Calculated properties

With r²SCAN, we obtain for Sc on Zr's site next to interstitial H in monoclinic ZrO2 [P21/c] (charge 0, C1 symmetry) a bond length H-O (at the defect) of 0.982 Å, a distance H···O (to the nearest acceptor that the defect's H faces) of 1.84 Å and a net spin moment of 0 μB. With RPBE at r²SCAN's lattice, we obtain for interstitial H next to interstitial O in α-Al2O3 [R-3c] (charge +1, C1 symmetry) a bond length H-O (the shortest at the defect, 80-site cell, one k-point) of 1.070 Å, a distance H···O (to the nearest acceptor that the defect's H faces, 80-site cell, one k-point) of 1.319 Å and a bond length O-H (the 2nd shortest at the defect, 80-site cell, one k-point) of 1.319 Å.